According to r²SCAN, CoPt$_2$Ni$_4$ (R3m) has a calculated band gap of 0.0 eV.
According to r²SCAN+rVV10, a two-dimensional structure of Nb$_3$TeCl$_7$ (P$\bar{3}$m1) (1L nanosheet) has a calculated band gap of 1.0 eV.
According to vdW-DF3-opt1, the (11-20) surface of BaIrGa2 (R-3m) (8.6 Å film) has a calculated band gap of 0.0 eV.
At the LDA level, a two-dimensional structure of O3-nickel dioxide (1L nanosheet) shows a calculated band gap of 1.3 eV.
According to PBEsol+DMFT, the (001) surface of Ti6CoCu5 (C2/m) (6.3 Å film) has a calculated band gap of 0.0 eV.
At the r²SCAN+rVV10 level, the (11$\bar{2}$0) face of PtNi$_3$Cu$_2$Al$_4$ (P3m1) (4.0-Å-thick slab) shows a calculated band gap of 0.0 eV.
At the HSE06 level, the (100) face of ScRhCuSi$_2$ (I$\bar{4}$m2) (3.8-Å-thick slab) shows a calculated band gap of 0.0 eV.
According to HSE06+D3(BJ), VTeSe$_4$ (C2/m) has a calculated band gap of 0.0 eV.
At the SOGGA level, the (100) face of SrV$_3$O$_8$ (C2/m) (4.3-Å-thick slab) shows a calculated band gap of 0.2 eV.
At the HSE06 level, the (11-20) surface of SrMgPd4Sn2 (R-3m) (11.3 Å film) shows a calculated band gap of 0.0 eV.
At the HSE06 level, a slab model of the (110) surface of ZrCu$_2$In (≈9 Å thick, Cu → Au substitution at the outermost Cu sites) shows a calculated band gap of 0.0 eV.
According to WC, K$_2$RbTlCd$_2$Si$_2$S$_8$ (P222) has a calculated band gap of 2.8 eV.